Simulation summary

Compound  Space group  Method  Result
NiSbTe  Pmn2_1  r²SCAN  mean Bader basin volume (Ni) 13.5 Å³; mean Bader basin volume (Sb) 24.9 Å³; mean Bader basin volume (Te) 27.6 Å³
ZrFe3  P63/mmc  r²SCAN  mean Bader basin volume (Zr) 14.5 Å³; mean Bader basin volume (Fe) 14.2 Å³
BaAg2ZnF6  P2_1/c  r²SCAN  mean Bader basin volume (Ag) 19.5 Å³; mean Bader basin volume (Ba) 24.1 Å³; mean Bader basin volume (Zn) 8.5 Å³; mean Bader basin volume (F) 13.8 Å³
Ca3Zn8Ga3  Immm  r²SCAN  mean Bader basin volume (Ca) 13.9 Å³; mean Bader basin volume (Zn) 19.3 Å³; mean Bader basin volume (Ga) 20.6 Å³
Ag2Te2O5  Ima2  r2SCAN+rVV10  mean Bader basin volume (Ag) 18.2 Å³; mean Bader basin volume (Te) 15.5 Å³; mean Bader basin volume (O) 13.0 Å³
Sc3Ir2Si4  Pnma  r²SCAN  mean Bader basin volume (Sc) 10.9 Å³; mean Bader basin volume (Ir) 24.6 Å³; mean Bader basin volume (Si) 16.3 Å³
MgIrPd2B  P4/mmm  r²SCAN  mean Bader basin volume (Mg) 5.8 Å³; mean Bader basin volume (Ir) 21.9 Å³; mean Bader basin volume (Pd) 18.4 Å³; mean Bader basin volume (B) 5.8 Å³
C7H13NO8  P2_1  r2SCAN+rVV10  mean Bader basin volume (C) 6.2 Å³; mean Bader basin volume (H) 3.9 Å³; mean Bader basin volume (O) 16.5 Å³; mean Bader basin volume (N) 12.2 Å³